Computed values

Within r²SCAN, the Mn interstitial (Mn$_{i}$) in zincblende boron arsenide is found to have a Bader charge of the Mn atom (defect charge +2) of 0.93 e, a Bader charge of the Mn atom (defect charge +1) of 0.73 e, a Bader charge of the Mn atom (defect charge 0) of 0.56 e and a Bader charge of the Mn atom (defect charge -1) of 0.42 e.